Compound; Symmetry; Case; Functional; Result
Si6C5Ge; C222; neutral vacancy on the Si sublattice (3-fold site), 48-atom cell; evGW@r²SCAN; "theoretical widest gap in the density of states around EF 1.186 eV; theoretical gap between the highest occupied and lowest unoccupied levels 1.186 eV"
TaSn2S3Se3; P3m1; neutral S-on-Se antisite (site 1 of 3), 36-atom cell, from the pure elements; rVV10; E_form -0.4 eV
MgCdZnS3; Cm; neutral Mg-on-Cd antisite, 36-atom cell, from the pure elements; SG4; E_form -1.5 eV
AlHf5; P-62m; -; hybrid DFT (HSE06); theoretical bandgap energy 0.0 eV
InAg4Au; C2/m; -; r²SCAN+SOC; theoretical bandgap energy 0.0 eV
Na2GeSe3; P21/c; Se-site P (site 2 of 3), 1 in 12; DFT (PBEsol); "total magnetic moment per cell 1 μ_B; highest spin magnetic moment among all atomic sites 0.370 μ_B"
TaMoB; Cmcm; (001) surface, 7.9 Å film; r²SCAN+rVV10+SOC; WF 3.9 eV
CoFeB2; P21/c; -; DFT (PBEsol); average distance between Fe and its 7 nearest neighbours 2.100 Å